Calculated properties

cubic F₆K₂MgZn in #225 by DFT (LDA) -> energy of mixing ΔE_mix (reference states: KMgF₃ and KZnF₃, both in space group Pm-3m) 6.704 meV atom⁻¹